Si₂Cl₆ adsorbate on a clean InP(110) substrate, coverage 0.68 per nm², intact; r2SCAN+rVV10 (remark: at best metastable, as a reacted form is lower in r2SCAN+rVV10); d_min(Cl_ads-In_surf): 2.77 Å; d_min(Si_ads-P_surf): 2.26 Å; largest change in Si-Cl bond length on adsorption: 0.250 Å; largest change in d(Si–Si) from the free to the adsorbed molecule: 0.106 Å